Q: What does r2SCAN-D4/SMD//B3LYP-D4 give for the aqueous cleavage of the B-N bond of B(NH2)(OH)-NHB(NH2)2 (a cluster model of boron nitride) by water (helped by H3PO4) (3 further explicit waters, etchant at 1 mol/L, associative path) (remark: this method missed its lab check; no saddle was found, so a constrained structure stands in for it)?
A: The Gibbs energy of the first transition state relative to the separated reactants (B-O forms, 25 °C) is 20.2 kJ/mol.

Task: estimate the harmonic transition-state theory on RPBE//rev-vdW-DF2 result for the reaction TiCpCl3* → TiCpCl2* + Cl* on Si-terminated C54-TiSi2(111) precovered with 3.3 (Cp) per nm² (slab area 1.82 × 10⁻¹⁴ cm² per cell) (remark: only an estimate, as no saddle converged; may be too fast, as any rise to the separated fragments isn't counted).
Answer: log10 of the reaction probability per collision from the gas (300 °C, if the layer doesn't block it) -16.3

Task: estimate the ωB97M-V/SMD//B3LYP-D4 result for the aqueous cleavage of the Zn-O bond of Zn(OH)(H2O)2-OIn(OH)2(H2O) (a cluster model of an oxide of In, Ga, Zn or Sn, such as IGZO or ITO) by HF2⁻ (3 further explicit waters, etchant at 1 mol/L, an alternative to the lowest path found, a path on which the metal first binds the new group) (remark: this method missed its lab check; the metal has fewer neighbors than in many solids, so may react far more easily than its film; the metal may hold too few waters; ωB97M-V's barriers on metals are below measured ones; forms with a further bridge, which can be much lower, were left out).
Answer: Gibbs energy barrier at 25 °C (largest rise from the reactants or any minimum reached first) 35.5 kJ/mol

Task: estimate the PBEsol ΔSCF on HSE06 geometries result for an O atom (bonded to 1 H at 0.98 Å, 1 Zn at 1.96 Å and 1 Ga at 1.99 Å; bonded to the added H; 1.7 Å into the amorphous InGaZnO4 from the interface) at Cu on Ga's site with added H (charge 0; spin moment 1 μB; 1.5 Å into the amorphous InGaZnO4 from the interface) in a stack of a-Al₂O₃ on a-InGaZnO₄ (remark: atoms' shifts narrowly missed their lab check; one small model of the interface; the mean of any spin-split line; includes a wider rearrangement of the stack).
Answer: core-level O 1s binding-energy shift (relative to the same atom without the defect) 1.96 eV

Q: What does B3LYP-D4/C-PCM give for the first transition state in the aqueous cleavage of the Si-O bond of Si(CH2OH)(OH)2-OSiH3 (a cluster model of a low-k film or a silane's monolayer) by HF2⁻ (3 further explicit waters, etchant at 1 mol/L, associative path; at this point: Si-F forms)?
A: The Si-O distance (bond to the leaving group) is 1.683 Å, the magnitude of the imaginary frequency is 140 cm-1, the Si-F distance (forming bond) is 2.160 Å and the angle between the forming bond and the bond to the leaving group is 178 degrees.

Task: estimate the harmonic transition-state theory on rev-vdW-DF2 result for the reaction Ru(chd)(CO)3* → Ru(chd)(CO)2* + CO* on Ru(0001) precovered with 3.8 CO per nm² (1.59 nm² cell, chd: 1,3-cyclohexadiene) (remark: this method missed its lab check on clean surfaces' barriers; may be too fast, as any rise to the separated fragments isn't counted).
Answer: log10 of the forward rate constant in s⁻¹ (200 °C) 12.2, log10 of the forward rate constant in s⁻¹ (300 °C) 12.5, log10 of the forward rate constant in s⁻¹ (400 °C) 12.7 and log10 of the reaction probability per collision from the gas (300 °C, if the layer doesn't block it) 0.0

Q: What does harmonic transition-state theory on optB88-vdW//rev-vdW-DF2 give for splitting of CCHCO* into co-products CHC* and CO* on the (111) face of platinum (remark: the same calculation in rev-vdW-DF2 missed its lab check on barriers)?
A: The log10 of the forward rate constant in s⁻¹ (200 °C) is 5.3, the log10 of the forward rate constant in s⁻¹ (300 °C) is 6.9, the log10 of the forward rate constant in s⁻¹ (400 °C) is 7.9 and the log10 of the backward rate constant in s⁻¹ (300 °C, per site at unit coverages) is 6.0.

Task: estimate the HSE result for Al on Hf's site next to a vacancy of O in monoclinic HfO2 in P21/c (on the O site with 3 Hf neighbours at a mean 2.08 Å, net spin 0 μB at charge +1 and 1 μB at charge 0) (remark: such barriers missed their lab check, and real ones can be far lower).
Answer: Marcus capture barrier (electron capture at charge +1) 0.01 eV

Q: What does transition-state theory on r2SCAN+rVV10 give for a single Mn adatom on Au(111) under 3% of biaxial compression (remark: not checked against measurements; the adatom is metastable, as it's lower once it enters or rearranges the surface; only a scale, as the barrier is under 3 kT)?
A: The rate per path of hopping in the easiest direction (25 °C) is 4.1e+11 s⁻¹, the rate per path of hopping in the easiest direction (100 °C) is 5.8e+11 s⁻¹, the rate per path of hopping in the easiest direction (250 °C) is 8.7e+11 s⁻¹ and the rate per path of hopping in the easiest direction (400 °C) is 1.1e+12 s⁻¹.

Q: What does HSE06 (partly with r2SCAN force constants) + T-matrix and Boltzmann transport give for a Pt_{Al} center in wurtzite aluminium nitride (q = +1, S = 2/2, n_def = 1×10²⁰ cm⁻³, without phonon–carrier scattering, orientational average) (remark: the same calculation in r2SCAN missed its lab check on dopants that give free carriers; the defect's scattering is probably a little low; leaves out scattering by the defect's spin or reorientation)?
A: The lattice thermal conductivity at 300 K (free paths limited by boundaries to 20 nm) is 27.9 W/(m K), the lattice thermal conductivity at 300 K (free paths limited by boundaries to 100 nm) is 55.5 W/(m K) and the lattice thermal conductivity at 300 K (free paths limited by boundaries to 1000 nm) is 79.8 W/(m K).

Task: estimate the RPBE//r2SCAN+rVV10 result for the ligand transfer F* + Si(CH3)3(NMe2) → NMe2* + SiF(CH3)3, which hands NMe2 to a top Al atom (originally bonded to 2 O and 2 F) on fluorinated α-Al₂O₃(0001), θ(F) = 10.2 nm⁻² (periodic surface cell, 1.37 nm² in area) (remark: not checked against measurements; the starting site has a lower form).
Answer: adsorption energy before reaction (negative if bound) 0.20 eV, reaction energy (from the separated reactants to the separated products) -0.13 eV, reaction energy (from the separated reactants to the adsorbed products, before desorption) 1.16 eV and desorption energy of the gaseous product -1.29 eV

Q: What does r²SCAN give for InAs (F-43m) with Hf on 3.12% of the In sites (5.6×10²⁰ cm⁻³) (periodic array of neutral dopants, at the undoped r2SCAN+rVV10 lattice, no spin-orbit coupling) (remark: the same calculation in HSE06 missed its lab check; dopant states pin the Fermi level, so the carrier count is an estimate)?
A: The calculated change in the band gap on doping (between the host-like band edges) is 0.182 eV.

Q: What does HSE give for O on N's site next to a vacancy of B in h-BN in P63/mmc (at the measured lattice, charge 0, spin 1, about C2v symmetry, nucleus: N with 3 B at 1.44 to 1.46 Å, 2.37 Å from the atom with the most spin, mean of 2 alike)?
A: The isotropic ¹⁴N hyperfine coupling a is 7.18 MHz, the axial ¹⁴N hyperfine coupling b (A∥ = a + 2b) is 1.42 MHz, the quadrupole coupling eQVzz/h of ¹⁴N is 0.40 MHz, the field-gradient asymmetry η is 0.86, the net spin on the atom (in its Voronoi cell) is 0.043 electrons and the net s spin on the atom (in its PAW sphere) is 0.005 electrons.

Task: estimate the HSE result for a Sc_{Si} center in sinoite (disilicon dinitride oxide) (most favourable atomic arrangement for each defect charge) (remark: not checked against measurements).
Answer: lowest principal value of the elastic dipole (positive if it expands the crystal) (charge -1, Fermi level at the valence band top) 7.9 eV, middle principal value of the elastic dipole (positive if it expands the crystal) (charge -1, Fermi level at the valence band top) 14.6 eV and highest principal value of the elastic dipole (positive if it expands the crystal) (charge -1, Fermi level at the valence band top) 19.4 eV

Q: What does DD-PBE0 on HSE06 geometries give for an Y_{Hf} center in ordered Hf₀.₅Zr₀.₅O₂ in #7 (polar orthorhombic phase, Hf and Zr in alternate (001) planes, charge +1, spin 1, about C1 symmetry, nucleus: Zr with 7 O at 2.06 to 2.24 Å, 4.21 Å from the atom with the most spin) (remark: a lower, rearranged state exists; the defect's images may have set the spin's place; the isotropic part lacks core polarization)?
A: The axial ⁹¹Zr hyperfine coupling b (A∥ = a + 2b) is -0.27 MHz.

Q: What does HSE06 on r2SCAN+rVV10 geometries give for the polar Pca2₁ phase of HfO₂ with 3.12 cat.% Mg and compensating vacancies on 1.56% of O sites ((001)-oriented film at +2% epitaxial strain, biaxial, one Hf₃₁MgO₆₃ special quasirandom structure, uniform switching through the Pbcm phase, oxygen ions passing through the cation planes) (remark: not checked against measurements)?
A: The switching barrier is 197.6 meV per formula unit.

Task: estimate the r²SCAN result for a Ga atom (bonded to 4 O; 3.36 Å from the defect) at an O vacancy with one H 2.4 Å away (charge -1; as H on metal; the missing O was bonded to 3 Ga; the metals nearest to the vacant site are Ga at 1.5 Å, Ga at 1.7 Å, Ga at 2.1 Å, Ga at 3.1 Å and Zn at 3.4 Å) in amorphous ternary oxide containing gallium and zinc in a mole ratio of 5 to 1 (remark: such values missed their lab check; a learned potential made the glass; metals trap two of the electrons).
Answer: quadrupole coupling C_Q of ⁷¹Ga 7.4 MHz and field-gradient asymmetry η 0.09

Q: What does r²SCAN give for an O vacancy with 2 N in place of 2 O beside it near the interface of Al2O3 on GaN(0001) (Al₂O₃/GaN interface #1 (Ga-polar, (0001)), 0.8 Å on the amorphous Al₂O₃ side) (remark: one site in one model; a lower structure may be missing; the defect moves or rebonds away from this site; includes a wider rearrangement of the stack; not checked against measurements)?
A: The passivation reaction energy (negative if exothermic) exchanging atoms with N2 molecules and O2 molecules (Fermi level at mid-gap of GaN) is 6.32 eV.

Task: estimate the rev-vdW-DF2 result for an ordered monolayer of the carboxylic acid C12H22O2 (R-COOH → RCOO* + ½ H2, R = undec-10-enyl) on bare Mo(110) (4.09 molecules per nm², 2 per cell) (remark: this kind of calculation missed its lab check; such changes were mostly too negative; a carboxylate has bent over, and binds through its carbon too).
Answer: change in work function on coating -0.53 eV

Task: estimate the PBEsol ΔSCF on r2SCAN+rVV10 geometries result for an F atom (bonded to 3 Cu of the surface; one of 3 alike) of reacted BrF3 (split into Br (on Cu) and 3 × F (on Cu)) on bare Cu(111) (coverage 1.14 per nm²) (remark: not checked against measurements; other products may be lower).
Answer: core-level F 1s binding-energy shift (relative to F bonded to Br in gaseous BrF3, a mean over 3 such atoms, after adding the adsorbate-free surface's work function) -4.55 eV

Q: What does HSE give for vanadium (V, which isn't a vacancy) on Si's site next to interstitial H in 4H-SiC in P63mc (4H polytype, charge +1, spin 1/2, on the quasi-cubic site of Si, about C1 symmetry)?
A: The net spin on all the C atoms is 0.00 electrons, the net spin on all the H atoms is 0.02 electrons, the net spin on all the Si atoms is 0.03 electrons and the net spin on all the V atoms is 0.95 electrons.

Task: estimate the ωB97X-D3(BJ) result for the gas-phase reaction MoCl5 + Si(OH)(NH2)3 → Mo(OSi(NH2)3)Cl4 + HCl (second reactant: a molecular model of a silanol on nitride; surface modeled: silicon nitride) (remark: another of the model's groups binds in the highest saddle, which may lie too low).
Answer: activation entropy at 298 K and 1 bar (from separated reactants, doublet path) -211.8 J/(mol K) and zero-point contribution to the activation enthalpy (from separated reactants, doublet path) -3.5 kJ/mol

Task: estimate the HSE06 on r2SCAN geometries result for an O atom (bonded to 2 In and 2 Zn at 1.95 to 2.12 Å) in amorphous ternary oxide containing indium and zinc in a mole ratio of 1 to 3 (defect-free, melt-quenched sample 5) (remark: such values missed their lab check; a learned potential made the glass).
Answer: quadrupole coupling C_Q of ¹⁷O -2.65 MHz

Task: estimate the r2SCAN-D4//ωB97X-D3(BJ) result for gaseous IrH(CH3)Cl3 (remark: a species has a lower, rearranged form; strong spin-orbit coupling is left out).
Answer: energy of the triplet relative to the singlet -0.3 kJ/mol

Q: What does HSE06+rVV10 on r2SCAN+rVV10 geometries give for Zr single atom on pristine GaSe monolayer, free-standing (remark: the same calculation in r2SCAN+rVV10 missed its lab check; may not be converged; the atom pulls one of the sheet's from its place)?
A: The binding energy (at its deepest site, against the free atom, positive if bound) is 4.78 eV and the energy relative to the free atom (at the transition state for passing through) is -2.77 eV.

Q: What does PBEsol on HSE06 geometries give for an Ag_{In} center in bixbyite diindium trioxide in #206 (charge -1, spin 1/2, on the In site with 6 O at a mean 2.19 Å, about C2 symmetry, nucleus: O with 1 Ag at 2.12 Å and 3 In at 2.15 to 2.20 Å, 2.12 Å from the atom with the most spin, mean of 2 alike)?
A: The isotropic ¹⁷O hyperfine coupling a is -50.9 MHz, the axial ¹⁷O hyperfine coupling b (A∥ = a + 2b) is -21.7 MHz and the net spin on the atom (in its Voronoi cell) is 0.138 electrons.

Q: What does r2SCAN-D4/SMD//B3LYP-D4 give for the HCl-assisted oxidation by H₂O₂ in water of the Si-Ge bond in a Si(GeH₃)₃-GeH₃ cluster representing SiGe (3 additional explicit water molecules, 1 M preassociated etchant, single-step oxidation) (remark: this method missed its lab check; ωB97M-V's barriers for Ge and SiGe are far above those from measured etch rates)?
A: The Gibbs energy barrier at 25 °C (largest rise from the reactants or any minimum reached first) is 98.7 kJ/mol and the log10 of the Eyring rate per bond in s⁻¹ (25 °C, 1 mol/L of preassociated etchant) is -4.5.

Q: What does GGA-PBEsol give for the band of the twist of CH2 bonded to C and N (mixed with the rock of CH3 bonded to C; 4 modes per cell) at the reacting site after the step Hf(NEtMe)4 → Hf(NEtMe)3* + NEtMe* on clean Ge(100)-p(2×2) with buckled dimers (computational cell 1.3 nm² in area) (remark: another conformer than in r2SCAN+rVV10; the product may have lower forms)?
A: The harmonic wavenumber (intensity-weighted mean) is 1257 cm-1.

Task: estimate the PBEsol ΔSCF on r2SCAN+rVV10 geometries result for an N atom (in NH2; bonded to 2 H, and to 2 Ga of the surface) of the adsorbed product of the step NH3 → NH2* + H* (NH3 dissociates at a bond to H) on clean GaN(10-10) (θ = 1.01 nm⁻²) (remark: its lab check passed, but had no case like this; the product may have lower forms).
Answer: core-level N 1s binding energy (from the vacuum level of the adsorbate-free surface, calibrated to one measured line) 403.70 eV and core-level N 1s binding-energy shift (relative to the substrate's own line) 1.62 eV

Q: What does HISS give for interstitial O near the interfaces of the ZrO₂/SiO₂/Si(001) structure (0.2 Å into the amorphous SiO2 from interface 3, the second interface of SiO2 with ZrO2, bonded to 1 O + 2 Zr at charge 0, bonded to 2 Zr at charge -2) (remark: one site in one model; one charge is only metastable; the defect moves or rebonds away from this site; not converged with the cell's size; its depth differs with its charge; the same calculation in HSE06 missed its lab check)?
A: The transition level above valence band of Si (0/-2) is -0.65 eV and the transition level above valence band of Si (-1/-2) is -1.33 eV.

Q: What does r2SCAN+rVV10//rev-vdW-DF2 give for AlH₂(N(CH₃)₂) on the Al-terminated Ni₂Al₃(10-11) surface (remark: the same calculation in rev-vdW-DF2 missed its lab check)?
A: The adsorption energy (negative if bound) is -2.86 eV and the formation energy (against Al(s), CH4(g), NH3(g) and H2(g)) is -0.11 eV.

Q: What does rev-vdW-DF2 give for the reaction AlH2(N(CH3)2)* → AlH(N(CH3)2)* + H* on Al/Cu-terminated θ-CuAl2(101) (remark: this method missed its lab check)?
A: The activation barrier from the adsorbed reactant is 0.37 eV and the energy of the transition state relative to the gas-phase reactant is -1.62 eV.